When ZnO in P6₃mc (WZ, (0001)[11̄00] shear loading, other σ_ij = 0) is calculated with r2SCAN meta-GGA, the length of the most stretched Zn–O bond at 38.5% shear strain is 2.141 Å.